[r2SCAN] hcp Ru (20-21)[1-210] symmetric tilt grain boundary containing Mo, A = 0.72 nm² per solute (remark: not checked against measurements; the host has moments that may be an artifact): free surface segregation energy E_seg (bulk Ru substitutional reference, as-cleaved solute site, exothermic negative) = -0.07 eV
[PBE0-D3(BJ)] gaseous Se(SiMe3)Cl: Se-Si internuclear separation (center-ligand) = 2.311 angstrom, Se-Cl internuclear separation (center-ligand) = 2.178 angstrom, q_IAO of the central Se = -0.04 e, QTAIM charge on the central Se = -0.32 e
[transition-state theory on HSE06-D3(BJ)//r2SCAN+rVV10] amorphous Si3N4 with surface densities of 4.3 NH2 and 4.3 NH per nm², reaction [C5H7O2]* + Mo(MeCp)(CO)2(NO) → [C5H7O2]Mo(MeCp)(CO)(NO)* + CO (Mo(MeCp)(CO)2(NO) = dicarbonyl(methylcyclopentadienyl)(nitrosyl)molybdenum) at a full inhibitor layer of acetylacetone (enol) (bound by Hacac + NH2* → C5H7O2* + NH3; 3.4 per nm²), less one molecule per cell,, surface cell area 1.16 nm², p = 10 Pa (remark: not checked against measurements; an unconfirmed saddle; its edge-sharing tetrahedra may be unusually reactive; one patch of a glass that a learned potential made; the slab has a lower form; with estimated vibrations): log10 of the net rate per site in s⁻¹ at 150 °C, ignoring competing reactions = -14.7, log10 of the net rate per site in s⁻¹ at 250 °C, ignoring competing reactions = -12.0, log10 of the net rate per site in s⁻¹ at 350 °C, ignoring competing reactions = -10.2
[optB88-vdW//rev-vdW-DF2] Mo((CH3)3CN)2(N(CH3)2)2 adsorbed on Mo(321) precovered with 5.4 Al per nm², in-plane cell area 1.67 nm² (remark: the same calculation in rev-vdW-DF2 missed its lab check on clean surfaces; an adsorbed state may be short-lived): adsorption energy relative to that on the clean surface (positive = destabilized) = 1.64 eV
[ωB97M-V//ωB97X-D3(BJ)] e + SiClBrI → I + SiClBr+ + 2e (dissociative ionization, gas phase) (remark: not checked against measurements): thermochemical onset at 0 K = 10.65 eV
[rev-vdW-DF2 with spin-orbit coupling] 4-layer stack of BN in Ab Ba Ac Ca stacking, sites labeled bottom to top, uppercase for anions and lowercase for cations (remark: not checked against measurements): layer 1 contribution to the CBM (layers counted from the bottom) = 5 %, layer 2 contribution to the CBM (layers counted from the bottom) = 22 %, layer 3 contribution to the CBM (layers counted from the bottom) = 45 %, layer 4 contribution to the CBM (layers counted from the bottom) = 28 %
[r2SCAN+rVV10] Zr(MeCp)2Me(OMe) adsorbed on α-cristobalite SiO2(101) with 4.9 single silanols per nm², 0.61 intact molecules per nm² (remark: this method missed its lab check): E_slab+ads − E_slab − E_ads,free = -1.14 eV
[r2SCAN+rVV10] amorphous Ta2O5 with 4.7 OH/nm², reaction O-H* + Ru(EtCp)2 → O-Ru(EtCp)* + EtCpH (Ru(EtCp)2 = bis(ethylcyclopentadienyl)ruthenium) at a full inhibitor layer of trimethoxy(propyl)silane (bound by Si(nPr)(OMe)3 + H* → SiC5H13O2* + CH4O; 1.6 per nm²), A = 1.27 nm² per cell (remark: not checked against measurements; one patch of a glass that a learned potential made; the slab has a lower form): reaction energy from the separated reactants to the adsorbed products = 0.73 eV
[PBEsol ΔSCF on r2SCAN geometries] amorphous ZrO2 between TiN(001) electrodes with 5.2 more O per nm², Zr atom (bonded to 7 O at 2.05 to 2.29 Å; 3.6 Å into the amorphous ZrO2 from the electrode's outer plane) in a stack (remark: atoms' shifts narrowly missed their lab check; one small model of the interface; the shift's zero is unsure by a few tenths of an eV): ΔBE(Zr 3d) vs. the mean in amorphous ZrO2 at 3–5.5 Å from the metal = -0.22 eV, initial-state component of the Zr 3d BE shift (vs. mean BE 3–5.5 Å from the metal in a-ZrO2) = -0.29 eV, final-state term of ΔE_B(Zr 3d) relative to the mean line 3–5.5 Å from the metal in a-ZrO2 = 0.07 eV
[optB88-vdW//rev-vdW-DF2] surface reaction cyclo[CH(SiCl2)CHCHCHCH]* → cyclo[CH(SiCl)CHCHCHCH]* + Cl* over the Si-terminated (110) plane of Mo3Si (remark: not checked against measurements): reaction energy for separately adsorbed reactants and products = 0.39 eV
[LAK + defect scattering theory] Al2Ca (Fd-3m), off-center Cl on Al's site (remark: not checked against measurements): specific residual resistivity (dilute limit) = 19.9 μΩ cm per at.%
[r2SCAN+rVV10] hydroxylated α-Al2O3(0001), with 15.3 bridging OH per nm², band of the bend of CH bonded to two C (mixed with the C-C stretch of CH bonded to two C; the highest in wavenumber of 7 such; one mode per cell) at the reacting site after the step O-H* + Hf(MeCp)2Me(OMe) → O-Hf(MeCp)2(OMe)* + CH4, 1.4 nm² cell (remark: such values missed their lab check in r2SCAN+rVV10; the product may have lower forms): harmonic frequency = 1422 1/cm
[ωB97M-V without VV10//ωB97X-D3(BJ)] gaseous CFClBrI, name: bromochlorofluoroiodomethane: μ = 0.74 D
[PBE0-D3(BJ)//ωB97X-D3(BJ)] gas-phase ion-pair formation e⁻ + c-C4F8O → C4F7O⁺ (SMILES F[C]1OC(F)(F)C(F)(F)C1(F)F) + F⁻ + e⁻, parent molecule: octafluorotetrahydrofuran (remark: not checked against measurements): thermochemical onset at 0 K = 10.10 eV
[ωB97X-D3(BJ)] gaseous Ir(EtCp)(CO)2⁺, doublet, cation of: dicarbonyl(ethylcyclopentadienyl)iridium: zero-point vibrational energy (ZPVE) = 4.341 eV
[HSE06 ΔSCF on r2SCAN geometries] amorphous-phase InGaZnO4, Ga atom (neighbours O at 1.84, 1.84, 1.86 and 1.88 Å; nearest metal Ga at 2.98 Å; 2.39 Å from the defect) at interstitial H (charge +1; as a hydroxyl; nearest metals Ga at 2.4 Å, Zn at 2.5 Å, Zn at 2.7 Å, Zn at 2.8 Å and Ga at 2.9 Å) (remark: not checked against measurements; a learned potential made the glass; includes a lasting rearrangement of the glass; without the cell's charged background, about 0.2 eV higher per unit of positive charge): ΔBE(Ga 2p) relative to the Ga mean in the defect-free film = 0.36 eV
[ωB97M-V//ωB97X-D3(BJ)] gaseous Si(NH2)(OMe), name: amido(methoxo)silicon (remark: not checked against measurements; more diffuse functions might bind the anion more; the ion is at best metastable): EA_ad = -0.61 eV, anion VDE = 0.15 eV
[scalar-relativistic ωB97M-V] an isolated pair of neutral H and He atoms, lowest electronic state found, relative to the separate atoms (remark: not checked against measurements): pair potential V(r) at r = 1.5 Å = 0.515 eV, pair potential V(r) at r = 1.6 Å = 0.394 eV, pair potential V(r) at r = 1.8 Å = 0.231 eV, pair potential V(r) at r = 2 Å = 0.135 eV, pair potential V(r) at r = 2.2 Å = 0.078 eV
[RPBE] Cu (FCC) Sigma 11 (441)/(-2-25)[1-10] asymmetric tilt GB (remark: the same calculation in r2SCAN missed its lab check; a lower structure may exist; may depend on the cell's size): grain boundary energy = 0.598 J/m²
[HSE06 + Boltzmann transport with a constant mean free path] HfRh3 (Pm-3m), r2SCAN structure (remark: not checked against measurements): three-axis average of the transverse orbital MR at a field-mean free path product of 100 T nm = 0.31 %, three-axis average of the transverse orbital MR at a field-mean free path product of 1000 T nm = 17 %, orbital LMR at B × MFP = 100 T nm (mean of three axes) = 0.14 %, orbital LMR at B × MFP = 1000 T nm (mean of three axes) = 3.6 %
[r2SCAN] amorphous In-Ga-Zn oxide (In:Ga:Zn = 5:1:6), Zn atom (bonded to 4 O; 3.36 Å from the defect) at interstitial H (charge +1; as a hydroxyl; nearest metals Zn at 2.4 Å, Zn at 2.6 Å, In at 2.7 Å, In at 2.9 Å and Zn at 3.0 Å) (remark: such values missed their lab check; a learned potential made the glass): ⁶⁷Zn quadrupole coupling C_Q (eQV_zz/h) = 27.6 MHz, η (EFG) = 0.64
[r2SCAN+rVV10] silicon (100)-(2×1) with a single hydrogen on each dimer atom, etch step (*Ge)(*Si)(*SiH)SiF + HF(g) + H2O(g) → (*Ge)(*SiH)SiF2 + *SiH + H2O(g) (HF breaking the Si-Si back bond, with H2O as the proton's relay; Ge in place of one of the site's Si neighbours), surface area of 1.18 nm² per cell: ZPE correction to the co-adsorption energy of the two molecules in the pre-reaction state = 0.16 eV, ZPE correction to the reaction energy (separated reactants → separated products) = 0.02 eV
[scalar-relativistic LDA] Ar–As pair (neutral atoms, isolated), lowest-energy electronic solution found, head-on encounter, energy as E_CM (remark: not checked against measurements): r_min(E = 1000 eV) = 0.522 angstrom, r_min(E = 3000 eV) = 0.3487 angstrom
[HSE06-D3(BJ)//r2SCAN+rVV10] CoCl2(10-14), reaction Co* + THF(g) → Co(THF)* at a top Co atom (originally bonded to 5 Cl), 1.49 nm² cell (remark: not checked against measurements): energy of reaction for ligand uptake = -0.93 eV
[r2SCAN] InGaZnO4 (R3m) doped with niobium to 7.7×10²⁰ atoms/cm³ (6.25% of the gallium sites), periodically doped crystal, Ga and Zn segregated by layer, neutral dopants in a C_s configuration, cell held at the pristine r2SCAN size and shape, no spin-orbit interaction (remark: not checked against measurements; another form is close in energy, and other methods may prefer it): mean energy of the lowest majority-spin Nb d level in the conduction band (above the valence band edge) = 2.75 eV, bottom of the lowest majority-spin Nb d level in the conduction band (above the valence band edge) = 2.75 eV, top of the lowest majority-spin Nb d level in the conduction band (above the valence band edge) = 2.76 eV, occupancy of the lowest majority-spin Nb d resonance in the conduction band = 89 %, share on Nb of the lowest majority-spin Nb d level in the conduction band = 75 %
[PBE0-D3(BJ)//ωB97X-D3(BJ)] electron-impact ion-pair formation from gas-phase WCl4(OH) yielding WCl4⁺ and OH⁻ (remark: not checked against measurements): thermochemical onset at 0 K = 9.97 eV
[r2SCAN+rVV10] HfCl4 on the bare TiC(100) surface, 0.82 intact molecules per nm²: surface deformation energy = 0.45 eV, deformation energy of the adsorbate = 2.56 eV, interaction energy of the deformed adsorbate and surface = -5.85 eV, dispersion component of the adsorption energy from the nonlocal correlation functional = -0.69 eV, ZPE change on adsorption = 0.04 eV, highest-frequency harmonic mode of the adsorbate = 328 1/cm
[PW6B95-D3(BJ)//ωB97X-D3(BJ)] the gas-phase oxidative addition PtCl2(CO)2 + CH3CH2I → Pt(C2H5)Cl2I(CO)2 (remark: the same calculation in ωB97M-V missed its lab check on transition metals' reaction enthalpies): H(products) − H(reactants) at 298 K = 56.3 kJ/mol
[HSE06] dangling bond of O3≡Si• type near the Si(001)/SiO2 interface, 3.1 Å from interface 1 on the amorphous SiO2 side (remark: one site in one model): net spin magnetic moment in charge state -1 = 0.00 μ_B, nearest-neighbour distance of the Si atom (Si–O), q = -1 = 1.705 angstrom, IAO partial charge on Si (charge state -1) = 0.84 e
[PBE0-D3(BJ)//ωB97X-D3(BJ)] gaseous C6H5Cl, name: chlorobenzene: ionisation energy (vertical) = 9.02 eV, adiabatic ionization energy = 8.83 eV
[RPBE + Boltzmann transport with electron-phonon scattering] LiPtAl2 (#225) (remark: the same calculation in r2SCAN missed its lab check on Hall coefficients for a constant mean free path): ordinary R_H (295 K, B → 0) = 1.88 ×10⁻¹⁰ m³/C, 295 K carrier Hall mobility (phonon scattering only) = 27 cm²/Vs
[LDA on r2SCAN+rVV10 geometries] free-standing Hf0.5Zr0.5O2 slab (parent phase: tetragonal P42/nmc, orientation: (101), cation layers: 5), clean film at a biaxial strain of +3%, Hf planes alternating with Zr planes, indexed to a 3.6 × 3.6 × 5.2 Å bulk cell (remark: not checked against measurements): bulk energy change from the unstrained monoclinic (P21/c) phase to the parent crystal at the slab's strain = 154.5 meV per cation